Computed values

Crystal	Symmetry	Functional	Result
Ti<sub>3</sub>Co<sub>2</sub>In<sub>3</sub>	P-62m, No. 189	r2SCAN	bulk modulus 122 GPa
Gd-123 (GdBCO)	-	r2SCAN	mass density 7.02 g/cm³; energy above the lowest-energy combination of other phases 6 meV per atom; cohesive energy per atom 5.08 eV/atom; density of states at the Fermi level 0.20 per eV per atom